Simulation summary

Tm<sub>2</sub>Ca<sub>3</sub>Ge<sub>3</sub>O<sub>12</sub> garnet
functional: a fit to the RPA's screening (on r²SCAN's bands)
inverse range of the screening: 1.40 Å⁻¹

GaSrAsO (space group P6<sub>3</sub>mc), temperature: 300, mass of: O, mass: 64.0
functional: Boltzmann equation in r²SCAN, with O's mass set to 64
share of the lattice thermal conductivity that is tunnelling between modes at 300 K by the Boltzmann equation in r2SCAN, with one element's mass changed: 0.84 %
share of the heat-carrying phonons' scattering that is by four-phonon collisions at 300 K by the Boltzmann equation in r2SCAN, with one element's mass changed: 7.9 %
free path beyond which half of the heat is carried at 300 K by the Boltzmann equation in r2SCAN, with one element's mass changed: 24.4 nm
lattice thermal conductivity along a at 300 K by the Boltzmann equation in r2SCAN, with one element's mass changed: 9.30 W/(m K)
lattice thermal conductivity along b at 300 K by the Boltzmann equation in r2SCAN, with one element's mass changed: 9.30 W/(m K)
lattice thermal conductivity along c at 300 K by the Boltzmann equation in r2SCAN, with one element's mass changed: 4.15 W/(m K)